Computed values

Calculations on rock-salt TaC (uniaxial ε_[110] = +4.5%, ε_⊥ = 0) with HSEsol yield a mean density of states in a window of roughly ±0.2 eV centred on E_F of 0.261 states/eV per atom, an average Fermi velocity of 11.43 10⁵ m/s, a total energy per atom referenced to zero strain of 41.86 meV per atom and a uniaxial stress (tension positive) of 26.37 GPa. With DFT-r2SCAN, we obtain for trigonal RuPt3Ni2 [P3m1] a mean density of states in a window of roughly ±0.2 eV centred on E_F of 1.029 states/eV per atom, a spin polarization near the Fermi level of -29.61 % and a largest on-site spin moment of 1.059 μB. With WC, we obtain for tetragonal ordered Hf0.5Zr0.5PdCuAl [P-4m2] a mean density of states in a window of roughly ±0.2 eV centred on E_F of 0.406 states/eV per atom. With DFT (LDA), we obtain for tetragonal AgIn2BiS2 [I-4m2] a mean density of states in a window of roughly ±0.2 eV centred on E_F of 0.174 states/eV per atom, an arithmetic mean of the Voigt and Reuss shear moduli of 11.35 GPa, a VRH Young's modulus of 31.95 GPa, a C11 of 86.46 GPa, a C12 of 41.86 GPa and a C13 of 50.91 GPa. With LAK, we obtain for trigonal GaAl3N3As [P3m1] (-2.4% (0001) biaxial strain, out-of-plane dimension fixed) a mean density of states in a window of roughly ±0.2 eV centred on E_F of 0.136 states/eV per atom. Calculations on cubic TaW [Fd-3m] with rSCAN yield a mean density of states in a window of roughly ±0.2 eV centred on E_F of 0.718 states/eV per atom and an average Fermi velocity of 6.667 10⁵ m/s. With DFT-PBEsol, we obtain for tetragonal Co2RuSi2 [I4/mmm] ((001) in-plane biaxial strain of +1%) a mean density of states in a window of roughly ±0.2 eV centred on E_F of 1.271 states/eV per atom, a total energy per atom referenced to zero strain of 1.562 meV per atom and a mean in-plane stress (negative in compression) of 1.947 GPa. Calculations on Ge2C [I-4m2] (on the lattice of Si2C) with WC yield a mean density of states in a window of roughly ±0.2 eV centred on E_F of 0.105 states/eV per atom. With AM05, we obtain for monoclinic ordered SnTeSe0.5S0.5 [Pm] a mean density of states in a window of roughly ±0.2 eV centred on E_F of 0.341 states/eV per atom. Calculations on rhombohedral RbIrS2 [R-3m] with TPSS yield a mean density of states in a window of roughly ±0.2 eV centred on E_F of 0.325 states/eV per atom and an average Fermi velocity of 2.397 10⁵ m/s. With PBEsol+SOC, we obtain for tetragonal RhCu2 [I4/mmm] a mean density of states in a window of roughly ±0.2 eV centred on E_F of 1.039 states/eV per atom. With AM05, we obtain for VRuCoSi3 [R3m] (+2% biaxial strain in the (0001) plane, other dimensions held) a mean density of states in a window of roughly ±0.2 eV centred on E_F of 0.769 states/eV per atom. With MS1, we obtain for Nb2TaRh [P4/mmm] a mean density of states in a window of roughly ±0.2 eV centred on E_F of 0.866 states/eV per atom and an average Fermi velocity of 3.750 10⁵ m/s. With DFT-HSE06, we obtain for CuNiSb2 [P-3m1] a mean density of states in a window of roughly ±0.2 eV centred on E_F of 0.303 states/eV per atom and an average Fermi velocity of 8.665 10⁵ m/s. Calculations on LaZnSn2Si [I4mm] (on the lattice of LaZnAl2Si) with r2SCAN-L yield a mean density of states in a window of roughly ±0.2 eV centred on E_F of 0.433 states/eV per atom. Calculations on hexagonal TaIr3 [P63/mmc] with vdW-DF3-opt2 yield a mean density of states in a window of roughly ±0.2 eV centred on E_F of 0.378 states/eV per atom. Calculations on HfZrCu2 [P4mm] with DFT-r2SCAN yield a mean density of states in a window of roughly ±0.2 eV centred on E_F of 0.542 states/eV per atom and an average Fermi velocity of 4.771 10⁵ m/s. Calculations on tetragonal FeP2 [I4/mcm] with DFT-r2SCAN yield a mean density of states in a window of roughly ±0.2 eV centred on E_F of 0.470 states/eV per atom. Calculations on rhombohedral ordered Sn0.4Si0.2Ge0.4 [R3m] (at 6 GPa) with HISS yield a mean density of states in a window of roughly ±0.2 eV centred on E_F of 0.061 states/eV per atom. With DFT-PBEsol, we obtain for orthorhombic Ti2MoAl3 [Cmmm] a mean density of states in a window of roughly ±0.2 eV centred on E_F of 0.670 states/eV per atom, an arithmetic mean of the Voigt and Reuss shear moduli of 72.18 GPa, a VRH Young's modulus of 184.7 GPa, a polarization-averaged intraband plasma energy of 4.449 eV, a ρ_0λ averaged over transport directions of 11.01 10⁻¹⁶ Ω m² and a Hill-averaged Poisson ratio of 0.279. With DFT-PBEsol, we obtain for cubic Nb3W [Pm-3n] ([001], [110] shear strain component = +1.12%) a mean density of states in a window of roughly ±0.2 eV centred on E_F of 1.209 states/eV per atom, a total energy per atom referenced to zero strain of -0.004 meV per atom and a shear component of the stress tensor of 0.050 GPa. Calculations on Sc4Mo2AsTe [Cmmm] with optB88-vdW yield a mean density of states in a window of roughly ±0.2 eV centred on E_F of 1.117 states/eV per atom. With vdW-DF3-opt2, we obtain for rhombohedral NbCo3Si4 [R3] a mean density of states in a window of roughly ±0.2 eV centred on E_F of 0.831 states/eV per atom. With HSEsol, we obtain for cubic MgScAg2 [Fm-3m] a mean density of states in a window of roughly ±0.2 eV centred on E_F of 0.523 states/eV per atom and an average Fermi velocity of 6.688 10⁵ m/s. Calculations on rock-salt InSe [Fm-3m] (+2% uniaxial strain parallel to [001]) with DFT-PBEsol yield a mean density of states in a window of roughly ±0.2 eV centred on E_F of 0.453 states/eV per atom, an average Fermi velocity of 9.045 10⁵ m/s, a total energy per atom referenced to zero strain of 1.681 meV per atom and a uniaxial stress (tension positive) of 0.778 GPa. With rev-vdW-DF2, we obtain for tetragonal Sc2RuCd2 [I4/mmm] a mean density of states in a window of roughly ±0.2 eV centred on E_F of 0.448 states/eV per atom. Calculations on monoclinic Ca2La4CoNi3 [Cm] ((001) in-plane biaxial strain of -2%) with DFT-HSE06 yield a mean density of states in a window of roughly ±0.2 eV centred on E_F of 0.661 states/eV per atom, a total energy per atom referenced to zero strain of 5.932 meV per atom and a mean in-plane stress (negative in compression) of -1.765 GPa. With rev-vdW-DF2, we obtain for trigonal WNbMo4 [P-3m1] a mean density of states in a window of roughly ±0.2 eV centred on E_F of 0.540 states/eV per atom. With HSE12s+SOC, we obtain for Ti2Zr3WC3 [P3m1] (on the lattice of Ti2Ta3WC3) a mean density of states in a window of roughly ±0.2 eV centred on E_F of 0.526 states/eV per atom. With r2SCAN+rVV10, we obtain for orthorhombic Sr2Mg2HfScPt4 [C222] a mean density of states in a window of roughly ±0.2 eV centred on E_F of 0.462 states/eV per atom. Calculations on ZnY2ScC [P4/mmm] with r2SCAN+SOC yield a mean density of states in a window of roughly ±0.2 eV centred on E_F of 0.772 states/eV per atom. With DFT-r2SCAN, we obtain for V4Au [I4/m] (on the lattice of Ta4Au) a mean density of states in a window of roughly ±0.2 eV centred on E_F of 1.218 states/eV per atom.